Crystal; Symmetry; Functional; Remark; Result
CuPtSbS3; P212121; r²SCAN+rVV10; -; volume 19.3 Å³ per atom
MgZnGa2; P4/mmm; DFT-r2SCAN; -; volume 16.9 Å³ per atom
Ti3B3N; Cmcm; r²SCAN+rVV10; -; highest vibration at Γ, without the longitudinal shift 885 cm⁻¹
tetragonal Zr4ON; No. 109; DFT-r2SCAN; -; volume 16.1 Å³ per atom
orthorhombic ScNdTe3; No. 62; r²SCAN+rVV10; without scattering by electrons; "lattice thermal conductivity along a at 300 K by the Boltzmann equation in r2SCAN 0.82 W/(m K); lattice thermal conductivity along b at 300 K by the Boltzmann equation in r2SCAN 1.14 W/(m K); lattice thermal conductivity along c at 300 K by the Boltzmann equation in r2SCAN 0.89 W/(m K); mean lattice thermal conductivity with one isotope of each element at 300 K by the Boltzmann equation in r2SCAN 0.96 W/(m K); lattice thermal conductivity in its best direction at 300 K by the Boltzmann equation in r2SCAN 1.14 W/(m K)"
rhombohedral Ga4HgSb4Te; No. 160; a calculation of effective masses (r²SCAN on HSE06's structure, without spin-orbit coupling); -; "distance from the electrons' edge to the other spin's 0.00 eV; electrons' distance to the next band at their edge 0.39 eV; holes' least distance to the next band, among the states near their edge 0.00 eV; hole mass in the lightest direction 0.24 mₑ; hole mass in the heaviest direction 0.82 mₑ; distance from the holes' edge to the other spin's 0.00 eV"
hexagonal Ho3N2Se; No. 194; DFT-r2SCAN; -; energy of formation -1.99 eV per atom
ZrO2; Pca21; an optimally tuned hybrid (PBE-based); -; "tuned share of exact exchange at short range 24.1 %; spread of the Wannier function that it's tuned on 1.11 Å²"
cubic BaZrO3; Pm-3m; r²SCAN+rVV10; -; "largest acousto-optic figure of merit for longitudinal sound 0.31 10⁻¹⁵ s³/kg; largest Brillouin figure n⁷p²/ρv 31.9 10⁻⁹ m² s/kg; change of the mean refractive index with pressure 0.21 10⁻³ per GPa; largest stress-optic coefficient 3.65 per TPa"
triclinic Ti2ON2; No. 1; DFT-r2SCAN; -; "shear modulus 115 GPa; Young's modulus 295 GPa"
orthorhombic ordered ZrGe1.5Si0.5; No. 51; DFT-PBEsol; -; resistivity at 300 K 21.1 μΩ cm
monoclinic Mg3Se2S; No. 9; TASK; -; theoretical excess of the least direct gap over the band gap in TASK 0.03 eV